First-principles data

Ta4WMo (P4/mmm) / PET-OMat-S (machine-learned potential) / Hill shear modulus 54.11 GPa / aggregate Young's modulus Y (VRH) 149.5 GPa / elastic constant C11 311.3 GPa / elastic constant C12 161.6 GPa / elastic constant C13 161.7 GPa / elastic constant C33 297.3 GPa
ordered BeTe0.25Se0.75 (Amm2) / r2SCAN+D3(BJ) / ΔE_f -0.71 eV atom⁻¹
Pt2P3N (P21) / r2SCAN meta-GGA / a-axis length 5.525 Å / b lattice parameter 5.537 Å / lattice constant c 5.570 Å / ρ_calc 9.688 g cm⁻³ / mean NN distance 2.043 Å / cell angle beta (conventional cell) 90.44 degrees
InAl3N3Sb (Pm) / HSE06 hybrid DFT / near-Fermi-level density of states (DOS, window half-width ≈ 0.2 eV) 0.119 states/eV per atom
Sr4Ir4AlCdSi2 (I4mm) / HSE06 hybrid DFT / atomic volume 24.2 Å³/atom
LiAuTe (F-43m) / r2SCAN meta-GGA / near-Fermi-level density of states (DOS, window half-width ≈ 0.2 eV) 0.020 states/eV per atom
Hf2AlN3 (Immm), on the lattice of Hf2ZrN3 / PET-OMat-S (machine-learned potential) / lowest optical phonon frequency at Γ (imaginary shown as negative) -39.23 cm-1
CuBiOTe (P4/nmm), +0.75% uniaxial strain along [100] / HSE06 hybrid DFT / atomic volume 19.5 Å³/atom